[r²SCAN] cuprite (Cu₂O), Mn at the Cu position, 1 in 32 (remark: doubtful: the moment doesn't fit the electron count, so bands are partly filled on this k-mesh): total spin magnetic moment of the cell = 4.25 Bohr magnetons, maximum local spin moment = 3.475 Bohr magnetons
[PBEsol] barium lanthanum niobium oxide (Ba₂LaNbO₆) (#12), neutral Nb antisite on the La site, 40-atom cell (remark: doubtful: the moment doesn't fit the electron count, so bands are partly filled on this k-mesh): total spin magnetic moment of the cell = 0.884 Bohr magnetons, maximum local spin moment = 0.220 Bohr magnetons
[r²SCAN] rock-salt PbSe (Fm-3m), neutral Pb interstitial, 32-atom cell (remark: doubtful): total spin magnetic moment of the cell = 0.500 Bohr magnetons, maximum local spin moment = 0.038 Bohr magnetons
[PBEsol] scandium gallium aluminum nitride (Sc₂GaAlN₄) (#156), neutral N interstitial, 32-atom cell: total spin magnetic moment of the cell = 1 Bohr magnetons, maximum local spin moment = 0.256 Bohr magnetons
[r²SCAN] sodium cobalt tin oxide (Na₂CoSnO₄) (#12), Sb at the Co position, 1 in 4: total spin magnetic moment of the cell = 8 Bohr magnetons, maximum local spin moment = 2.373 Bohr magnetons
[PBEsol] alpha-FeF₃, neutral Fe vacancy, 32-atom cell (remark: not the ground state; doubtful: the moment doesn't fit the electron count, so bands are partly filled on this k-mesh): total spin magnetic moment of the cell = 31.33 Bohr magnetons, maximum local spin moment = 4.100 Bohr magnetons
[PBEsol] ScAl2N3 (P63mc), neutral N vacancy (next to 1 Al and 3 Sc), 48-atom cell: total spin magnetic moment of the cell = 1 Bohr magnetons, maximum local spin moment = 0.086 Bohr magnetons
[PBEsol] α-Si₃N₄ (#159), C at the N position (site 4 of 4), 1 in 16: total spin magnetic moment of the cell = 1 Bohr magnetons, maximum local spin moment = 0.355 Bohr magnetons
[PBEsol] cadmium tin oxide (Cd₂SnO₄) (#55), neutral Cd antisite on the Sn site, 28-atom cell: total spin magnetic moment of the cell = 1.999 Bohr magnetons, maximum local spin moment = 0.247 Bohr magnetons
[PBE] indium gallium nitride (InGaN₂) (#156), neutral N vacancy (site 3 of 6), 36-atom cell (remark: doubtful): total spin magnetic moment of the cell = 0.003 Bohr magnetons, maximum local spin moment = 0.000 Bohr magnetons
[PBEsol] cesium mercury antimonide (CsHgSb) (#194), Te at the Sb position, 1 in 8 (remark: doubtful): total spin magnetic moment of the cell = 0.159 Bohr magnetons, maximum local spin moment = 0.022 Bohr magnetons
[r2SCAN+rVV10] perovskite KNiF3 (Pm-3m), neutral K vacancy, 40-atom cell (remark: doubtful): total spin magnetic moment of the cell = 0.001 Bohr magnetons, maximum local spin moment = 1.748 Bohr magnetons
[PBE+D3(BJ)] BiSbSTe₂ (#1), neutral Bi vacancy (next to 3 S and 3 Te), 30-atom cell: total spin magnetic moment of the cell = 0.993 Bohr magnetons, maximum local spin moment = 0.182 Bohr magnetons
[r²SCAN] titanium ruthenium telluride (TiRuTe) (#216), Sb at the Te position, 1 in 8 (remark: doubtful: the moment doesn't fit the electron count, so bands are partly filled on this k-mesh): total spin magnetic moment of the cell = 0.700 Bohr magnetons, maximum local spin moment = 0.141 Bohr magnetons
[PBE] ZnSiO3 (R32), Al substituting for Si, 12.5% Al (remark: doubtful): total spin magnetic moment of the cell = 0.059 Bohr magnetons, maximum local spin moment = 0.005 Bohr magnetons
[revPBE+D3(BJ)] CaH₂O₂ (#164), N at the O position, 1 in 12: total spin magnetic moment of the cell = 1 Bohr magnetons, maximum local spin moment = 0.763 Bohr magnetons